[PBE+D3(BJ)] HfZrSe4 [C2/m] (remark: without LO-TO splitting): highest phonon wavenumber at q = 0 (without LO–TO splitting) = 237 cm^-1
[MACE-MPA-0 (machine-learned potential)] ordered Sc0.5Al0.5N [P4/mmm], (110) biaxial strain, ε∥ = +1.6%, ε⊥ = 0: wavenumber of the lowest-lying optical phonon at the Brillouin zone centre (negative if imaginary) = -120.6 cm^-1